DFT results

compound	space group	theory	computed direct band gap [eV]	experiment
LiInTe2	P3m1	HSE06 hybrid DFT	0.522	LiInTe2 (chalcopyrite, I-42d): band gap 1.46 eV